DFT results

Formula  Space group  Case  Theory  Remark  Result
Y2ScAu  Imm2  (010) surface, 10.2 Å film  r2SCAN  -  density of states within about 0.2 eV of the Fermi level 1.460 states/eV per atom
nickel monoselenide  -  (110)-cut slab, t ≈ 9 Å, outermost Se atoms replaced with Te  BLYP  -  density of states within about 0.2 eV of the Fermi level 0.963 states/eV per atom
Ti₂NiZn₅(100) surface  #139  d_slab = 7.7 Å  HSE06  -  density of states within about 0.2 eV of the Fermi level 0.382 states/eV per atom; spin polarisation near the Fermi level 5.23 %; largest spin moment on one atom 1.406 μB
Zr2AuZn  P4/mmm  -  r2SCAN  -  density of states within about 0.2 eV of the Fermi level 0.937 states/eV per atom; mean Fermi velocity 3.667 10⁵ m/s
CrMo₂CN₂(112̄0) surface  #187  d_slab = 4.2 Å  r2SCAN  -  density of states within about 0.2 eV of the Fermi level 0.650 states/eV per atom
Pd₄Au₃Sn(100) surface  #139  d_slab = 6.3 Å  r²SCAN+D3(BJ)  -  density of states within about 0.2 eV of the Fermi level 0.324 states/eV per atom
Nb₂IrAl₃  -  (101̄0)-cut slab, thickness: approx. 9 Å, indexing: ordered cell, substitution: Cu for outermost Al  HISS  -  density of states within about 0.2 eV of the Fermi level 0.355 states/eV per atom
Pd4Ge  Cmmm  (100) surface, 8.0 Å film  PBEsol  -  density of states within about 0.2 eV of the Fermi level 0.426 states/eV per atom
AuBi(110) surface  #225  d_slab = 14.4 Å  HISS+SOC  -  density of states within about 0.2 eV of the Fermi level 0.404 states/eV per atom
Ti₄Fe₂As₃  -  (010)-cut slab, thickness ≈ 11 Å, indexed as {10-10} in the underlying hexagonal cell, Nb substituted for the outermost Ti  PBEsol  -  density of states within about 0.2 eV of the Fermi level 0.816 states/eV per atom; spin polarisation near the Fermi level -34.56 %; largest spin moment on one atom 2.328 μB
La₅ScZn₄  -  (110)-cut slab, t ≈ 8 Å, outermost Zn atoms replaced with Cd  r2SCAN  -  density of states within about 0.2 eV of the Fermi level 1.069 states/eV per atom
HfAu₂Zn(110) surface  #225  d_slab = 4.6 Å  r²SCAN+SOC  doubtful  density of states within about 0.2 eV of the Fermi level 0.572 states/eV per atom
LaRhSi₂(100) surface  #11  d_slab = 8.8 Å  optB88-vdW  -  density of states within about 0.2 eV of the Fermi level 0.484 states/eV per atom
VWAsP(010) surface  #31  d_slab = 11.4 Å  r2SCAN  -  density of states within about 0.2 eV of the Fermi level 0.520 states/eV per atom
α-RhBi₂(010) surface  -  d_slab = 13.6 Å  WC  -  density of states within about 0.2 eV of the Fermi level 0.472 states/eV per atom
Au₂AgZn(101̄0) surface  #166  d_slab = 8.4 Å  r2SCAN  doubtful: the cells may differ in a second way, such as a distortion that only some of them made, so their differences needn't come from the stated change  density of states within about 0.2 eV of the Fermi level 0.263 states/eV per atom